cubic rhenium(VI) oxide [Pm-3m, No. 221] (+1.5% biaxial strain in the (110) plane) was studied in WC, where its average Fermi velocity equals 8.581 10⁵ m/s, its energy relative to the unstrained structure equals 8.253 meV atom⁻¹ and its average in-plane stress (tensile positive) equals 6.472 GPa.
the Au-Ag compound AuAg3 [Pm-3m, No. 221] (on the lattice of AuZn3) was studied in PBEsol (remark: doubtful), where its average Fermi velocity equals 11.16 10⁵ m/s.
HfTiN2 [P-6m2] was studied in PBE (remark: doubtful), where its average Fermi velocity equals 4.033 10⁵ m/s.
Within PBE, SiSn [P-3m1, No. 164] is found to have an average Fermi velocity of 4.405 10⁵ m/s, an arithmetic mean of the Voigt and Reuss shear moduli of 21.97 GPa, a Young's modulus (Voigt–Reuss–Hill average) of 57.19 GPa, an elastic stiffness constant C11 of 69.48 GPa, an elastic stiffness constant C12 of 36.26 GPa and an elastic stiffness constant C13 of 29.39 GPa.
B2 AlIr [Pm-3m, No. 221] was studied in r2SCAN, where its average Fermi velocity equals 5.100 10⁵ m/s.
body-centered cubic gold was studied in PBEsol, where its average Fermi velocity equals 13.94 10⁵ m/s, its elastic stiffness constant C11 equals 162.6 GPa, its elastic stiffness constant C12 equals 173.1 GPa and its elastic stiffness constant C44 equals 71.57 GPa.
Within PBEsol, AuInSe2 [P3m1] (remark: doubtful) is found to have an average Fermi velocity of 3.724 10⁵ m/s.
holmium diboride [P6/mmm, No. 191] (+1% biaxial strain in the (0001) plane) was studied in r2SCAN, where its average Fermi velocity equals 5.841 10⁵ m/s, its maximum site-projected spin moment equals 3.966 μ_B, its energy relative to the unstrained structure equals 2.853 meV atom⁻¹ and its average in-plane stress (tensile positive) equals 3.921 GPa.
the Au-Zn compound AuZn3 [Pm-3m, No. 221] was studied in LDA (VWN), where its average Fermi velocity equals 12.03 10⁵ m/s.
Within PBE, NiAs-type aluminum monophosphide [P63/mmc, No. 194] (+1% biaxial strain in the (0001) plane) is found to have an average Fermi velocity of 6.415 10⁵ m/s and an average in-plane stress (tensile positive) of 1.839 GPa.
Within PBE, CaCuOS [Pmmm, No. 47] is found to have an average Fermi velocity of 5.840 10⁵ m/s.
Within LDA (VWN), the Hf-Pt-Cu compound Hf2PtCu [P4/mmm, No. 123] is found to have an average Fermi velocity of 3.491 10⁵ m/s.
TaNbAsP [Imm2, No. 44] (+1.5% biaxial strain in the (001) plane, other dimensions held) was studied in PBE, where its average Fermi velocity equals 3.367 10⁵ m/s, its energy relative to the unstrained structure equals 10.01 meV atom⁻¹ and its average in-plane stress (tensile positive) equals 6.378 GPa.
Within LAK, the Tl-Ga-Bi compound TlGaBi2 [P4/mmm, No. 123] (-1.6% uniaxial strain along [100]) (remark: doubtful) is found to have an average Fermi velocity of 6.313 10⁵ m/s and an energy relative to the unstrained structure of 0.743 meV atom⁻¹.
AgVP2 (silver vanadium phosphide) [R-3m, No. 166] was studied in TPSS, where its average Fermi velocity equals 3.231 10⁵ m/s.
AgInSn [Cm] (+1% biaxial strain in the (010) plane) was studied in PBE (remark: doubtful), where its average Fermi velocity equals 9.921 10⁵ m/s and its energy relative to the unstrained structure equals 0.671 meV atom⁻¹.
Within revPBE, InGaNAs [P3m1, No. 156] (remark: doubtful) is found to have an average Fermi velocity of 3.456 10⁵ m/s.
NiCu2 [I4/mmm] (+1.6% biaxial strain in the (001) plane) was studied in rev-vdW-DF2, where its average Fermi velocity equals 4.513 10⁵ m/s, its energy relative to the unstrained structure equals 2.874 meV atom⁻¹ and its average in-plane stress (tensile positive) equals 1.871 GPa.
Within vdW-DF-C09, B2 RhMg is found to have an average Fermi velocity of 6.044 10⁵ m/s.
Within PBE, δ-TaN [Fm-3m] is found to have an average Fermi velocity of 9.994 10⁵ m/s.
Within PBE+D3(BJ), ZrSSe [R3m, No. 160] is found to have an average Fermi velocity of 1.800 10⁵ m/s.
Within PBE, InSbPAs [Pmm2, No. 25] (remark: doubtful) is found to have an average Fermi velocity of 6.393 10⁵ m/s.
Within revTPSS, the Ir-Pt compound IrPt2 [Immm, No. 71] (+3% biaxial strain in the (001) plane, other dimensions held) is found to have an average Fermi velocity of 3.284 10⁵ m/s.
Within LDA, TaNbC (tantalum niobium carbide) [P3m1, No. 156] (+3% biaxial strain in the (11-20) plane) (remark: doubtful) is found to have an average Fermi velocity of 2.588 10⁵ m/s.